Simulation summary

CdGaNO (Pca21), (010) facet, 13.8 Å thick film by DFT-PBEsol -> electron affinity 4.4 eV
PtBiSb (P213), (001) facet, 13.2 Å thick film by DFT-HSE06 (remark: doubtful: it includes the strain energy of another functional's geometry) -> surface energy 0.7 J/m2
Ge4SSe2Te, substitutional phosphorus impurity at the selenium site (P_Se) (site 1 of 2) in a sheet, 1 out of 8 by DFT-HSE06 -> net spin moment of the cell 1 μB, largest spin moment on one atom 0.042 μB
CsRbOsO4 (I-4), substitutional calcium impurity at the rubidium site (Ca_Rb), 1 out of 4 by DFT-HSE06 -> net spin moment of the cell 1 μB, largest spin moment on one atom 0.173 μB